Computed values

Crystal; Case; Method; Remark; Energy of the heaped or upright form relative to the flat-lying form [eV]
Mg4 adsorbed on clean wurtzite ZnO(10-10); no reaction with the surface; rev-vdW-DF2; "the same calculation in r2SCAN+rVV10 missed its lab check; rests on an intact structure that is metastable against reacting with the surface; the flat form isn't level"; 0.21
a 4-atom In cluster on α-cristobalite SiO2(101) with 2.4 OSiMe3 and 2.4 OH per nm²; unreacted with the surface; GGA-PBEsol; "the same calculation in r2SCAN+rVV10 missed its lab check; may include a change of the surface itself; an atom lies within the surface; the flat form isn't level"; 0.00
Zn_5 cluster on a 1T-PtSe2 monolayer; no reaction with the surface; rev-vdW-DF2; "the same calculation in r2SCAN+rVV10 missed its lab check; the flat form isn't level"; 0.27
Nb_3/GaN(10-10) (clean surface); no reaction with the surface; rev-vdW-DF2; "the same calculation in r2SCAN+rVV10 missed its lab check; the flat form isn't level"; 1.27
5-atom titanium cluster on the (111) surface of platinum; no reaction with the surface; r²SCAN+rVV10; "this method missed its lab check; a larger cell may hold a lower, longer shape; the program warned about an electronic state"; 1.87
Fe_6 adsorbed on pristine β-Si3N4(0001); no reaction with the surface; HSE06+D3(BJ)//r²SCAN+rVV10; "the same calculation in r2SCAN+rVV10 missed its lab check; the program warned about an electronic state; its magnetic state differs between methods; the surface is metastable, as it has a lower form; the flat form isn't level"; 1.82
Zn_4 on clean rutile TiO2(110); no reaction with the surface; GGA-PBEsol; "the same calculation in r2SCAN+rVV10 missed its lab check; depends on the slab's thickness; the flat form isn't level"; 0.47
Pt_5/RuAl(110) (clean surface); no reaction with the surface; RPBE; "the same calculation in r2SCAN+rVV10 missed its lab check; a larger cell may hold a lower, longer shape"; 1.17
Pt_5 cluster on monolayer MoSe2; no reaction with the surface; rev-vdW-DF2; "the same calculation in r2SCAN+rVV10 missed its lab check; the program warned about an electronic state; the flat form may be barely stable, or a saddle"; -1.18
Ta_6 cluster on monolayer MoTe2; no reaction with the surface; rev-vdW-DF2; "the same calculation in r2SCAN+rVV10 missed its lab check; the flat form isn't level"; -3.25
3-atom tin cluster on the (111) surface of silver; no reaction with the surface; GGA-PBEsol; the same calculation in r2SCAN+rVV10 missed its lab check; 1.19
6-atom platinum cluster on the (111) surface of rhodium; no reaction with the surface; r²SCAN+rVV10; "this method missed its lab check; a larger cell may hold a lower, longer shape; the program warned about an electronic state; the slab's magnetism may be an artefact"; 1.25